{"formula": "MgSbTe2Br", "sg": "C2/m", "xc": "r²SCAN", "reciprocal of the direction-averaged inverse hole effective mass [mₑ]": 0.535}